First-principles data

formula	symmetry	functional	calculated band gap [eV]	lab value
Pd2ZrIn	P63/mmc	r2SCAN	0.00	Pd2ZrIn (Heusler, Fm-3m): band gap 0 eV (a metal, no gap)